When AlMnCu2Se4(101) [#82] (outermost layer half a layer of Cu, subsurface Se) is calculated with r²SCAN, the work function is 5.81 eV.